First-principles data

r2SCAN gives orthorhombic HfZr2PtAu2Al3 (Amm2, #38) an average volume per atom of 18.1 Å³/atom.